With optB88-vdW//rev-vdW-DF2, we obtain for the reaction SiH3Cl* → SiH2Cl* + H* on Co/Si-terminated CoSi(100) precovered with 3.2 Me-amd per nm² (1.56 nm² cell, Me-amd: N,N'-dimethylacetamidinate) (remark: the same calculation in rev-vdW-DF2 missed its lab check on clean surfaces' barriers; the layer rearranges into a lower form than its reference; the layer has a lower arrangement that the search missed; the surface itself rearranges; the layer rearranges into a higher form than its reference, and a lower one may exist) a reverse barrier height, Eb,rev, from products at infinite separation on the surface of 0.74 eV.